First-principles data

polar orthorhombic HfO2 (Pca2_1, orthorhombic), strontium substitutional on hafnium neighboring a fluorine substitutional on oxygen (Sr_Hf–F_O), charge 0, spin 1/2, on the O site with 3 Hf at a mean 2.10 Å, about C1 symmetry, nucleus: O with 1 O at 2.07 Å, 2 Hf at 2.08 Å and 1 Sr at 2.33 Å, with the most spin
functional: DD-PBE0 on HSE06 geometries
remark: this charge is never the stable one; the electron may be partly the host's own
isotropic ¹⁷O hyperfine coupling a: -52.4 MHz
axial ¹⁷O hyperfine coupling b (A∥ = a + 2b): -95.0 MHz
quadrupole coupling eQVzz/h of ¹⁷O: -9.72 MHz
net spin on the atom (in its Voronoi cell): 0.584 electrons

HfZrO4 (Pc), C on O's site next to W on Hf's site, polar orthorhombic phase, Hf and Zr in alternate (001) planes, charge +1, spin 1/2, on the O site with 2 Hf and 1 Zr at a mean 2.11 Å, about C1 symmetry, nucleus: O with 1 Hf at 2.14 Å, 2 Zr at 2.17 to 2.30 Å, 1 W at 2.18 Å and 1 O at 2.44 Å, 2.59 Å from the atom with the most spin
functional: PBEsol on HSE06 geometries
remark: this charge is never the stable one
isotropic ¹⁷O hyperfine coupling a: -24.9 MHz
axial ¹⁷O hyperfine coupling b (A∥ = a + 2b): -11.0 MHz
quadrupole coupling eQVzz/h of ¹⁷O: -3.32 MHz
net spin on the atom (in its Voronoi cell): 0.074 electrons

sapphire (Al2O3), lanthanum substitutional on aluminum neighboring a carbon substitutional on oxygen (La_Al–C_O), charge -1, spin 1/2, about C1 symmetry, nucleus: O with 3 Al at 1.80 to 1.93 Å and 1 La at 2.19 Å, 4.26 Å from the atom with the most spin
functional: DD-PBE0 on HSE06 geometries
isotropic ¹⁷O hyperfine coupling a: -7.97 MHz
axial ¹⁷O hyperfine coupling b (A∥ = a + 2b): -2.39 MHz
quadrupole coupling eQVzz/h of ¹⁷O: 3.66 MHz
net spin on the atom (in its Voronoi cell): 0.013 electrons

monoclinic ZrO2, rhodium substitutional on zirconium (Rh_Zr), charge -2, spin 1/2, about C1 symmetry, nucleus: O with 3 Zr at 2.08 to 2.16 Å, 2.56 Å from the atom with the most spin
functional: DD-PBE0 on HSE06 geometries
remark: this charge is never the stable one
isotropic ¹⁷O hyperfine coupling a: -36.2 MHz
axial ¹⁷O hyperfine coupling b (A∥ = a + 2b): -4.52 MHz
quadrupole coupling eQVzz/h of ¹⁷O: -0.66 MHz
net spin on the atom (in its Voronoi cell): 0.037 electrons

anatase (TiO2), nickel substitutional on titanium (Ni_Ti), charge +1, spin 1/2, about Cs symmetry, nucleus: O with 1 Ni at 1.88 Å and 2 Ti at 1.96 to 1.99 Å, 2.6 Å from the atom with the most spin, mean of 2 alike
functional: r2SCAN on HSE06 geometries
remark: a lower, rearranged state exists; in a test radical the isotropic part was over 25% off the all-electron value
isotropic ¹⁷O hyperfine coupling a: -8.27 MHz
axial ¹⁷O hyperfine coupling b (A∥ = a + 2b): -6.33 MHz

monoclinic Ga2O3, lithium substitutional on gallium neighboring an aluminum substitutional on gallium (Li_Ga–Al_Ga), charge +1, spin 3/2, on the Ga site with 4 O at a mean 1.84 Å and the Ga site with 6 O at a mean 2.00 Å, about C1 symmetry, nucleus: O with 3 Ga at 1.85 to 2.01 Å, 4.93 Å from the atom with the most spin
functional: PBEsol on HSE06 geometries
remark: the ground state is unsure
isotropic ¹⁷O hyperfine coupling a: -9.10 MHz
axial ¹⁷O hyperfine coupling b (A∥ = a + 2b): -10.9 MHz
quadrupole coupling eQVzz/h of ¹⁷O: 2.15 MHz
net spin on the atom (in its Voronoi cell): 0.202 electrons

MgO, niobium substitutional on magnesium (Nb_Mg), charge +2, spin 1/2, about D4h symmetry, nucleus: O with 1 Nb at 2.00 Å and 5 Mg at 2.18 to 2.27 Å, 2.0 Å from the atom with the most spin, mean of 2 alike
functional: PBEsol on HSE06 geometries
isotropic ¹⁷O hyperfine coupling a: 1.36 MHz
axial ¹⁷O hyperfine coupling b (A∥ = a + 2b): -0.87 MHz
quadrupole coupling eQVzz/h of ¹⁷O: 0.66 MHz
net spin on the atom (in its Voronoi cell): -0.003 electrons

α-quartz SiO2, oxygen interstitial neighboring a sulfur substitutional on oxygen (O_i–S_O), charge +1, spin 1/2, about C1 symmetry, nucleus: O with 2 Si at 1.59 to 1.63 Å, 2.93 Å from the atom with the most spin
functional: r2SCAN on HSE06 geometries
remark: in a test radical the isotropic part was over 25% off the all-electron value
isotropic ¹⁷O hyperfine coupling a: -2.70 MHz
axial ¹⁷O hyperfine coupling b (A∥ = a + 2b): -3.04 MHz